Calculated properties

## wurtzite gallium(III) nitride (space group P63mc), point defect Fe_{i}, charge +2, spin 2, about Cs symmetry, nucleus: Ga with 4 N at 1.93 to 1.98 Å, 4.06 Å from the atom with the most spin, mean of 2 alike
DD-PBE0 on HSE06 geometries results
remark: the isotropic part lacks core polarization
isotropic ⁶⁹Ga hyperfine coupling a: 22.1 MHz
axial ⁶⁹Ga hyperfine coupling b (A∥ = a + 2b): 1.72 MHz

## beta-gallium(III) oxide (space group C2/m), point defect N_{i}, charge 0, spin 1/2, about C1 symmetry, nucleus: Ga with 6 O at 1.90 to 2.07 Å, 2.72 Å from the atom with the most spin
r2SCAN on HSE06 geometries results
remark: the isotropic part lacks core polarization; in a test radical the isotropic part was over 25% off the all-electron value
isotropic ⁶⁹Ga hyperfine coupling a: 143 MHz
axial ⁶⁹Ga hyperfine coupling b (A∥ = a + 2b): 7.31 MHz

## IGZO (InGaZnO4) (space group P2/m), Sn_{Ga}–V_{Zn} center, Ga and Zn ordered in rows, charge 0, spin 1/2, about C1 symmetry, nucleus: Ga with 5 O at 1.86 to 2.18 Å, 4.46 Å from the atom with the most spin
HSE06 hybrid DFT results
remark: this charge is never the stable one; the isotropic part lacks core polarization
isotropic ⁶⁹Ga hyperfine coupling a: -6.17 MHz
axial ⁶⁹Ga hyperfine coupling b (A∥ = a + 2b): 0.38 MHz